Formula, System, Method, Remark, Result
the reaction MoCp2Cl2* → MoCp2Cl* + Cl* on Mo(110) precovered with 11.4 Si per nm², 1.75 nm² cell, harmonic transition-state theory on r²SCAN+rVV10//rev-vdW-DF2, "the same calculation in rev-vdW-DF2 missed its lab check on clean surfaces' barriers; may be too fast, as any rise to the separated fragments isn't counted", "log10 γ at 300 °C, γ = reaction probability per gas-surface collision 0.0"
reaction Rh(CH2CHCH2)(CO)2* → Rh(CO)2* + CH2CHCH2* on Si-terminated MnP-type RhSi(011) (axes b < a < c) precovered with 3.8 CH2CHCH2 per nm², surface cell area 1.58 nm², harmonic transition-state theory on RPBE//rev-vdW-DF2, "the layer has a lower arrangement that the search missed; the saddle has no imaginary mode on a rigid slab; the surface itself rearranges; any barrier to entering the layer is left out; may be too fast, as any rise to the separated fragments isn't counted", "log₁₀ of the reaction probability per gas-surface collision at 300 °C, without blocking by the layer -18.8"